Computed values

Within RPBE, bulk diffusion of Ag in Cu (remark: the same calculation in r2SCAN missed its lab check) is found to have a migration barrier of the pair of substitutional Ag and a vacancy on Cu sites of 0.69 eV.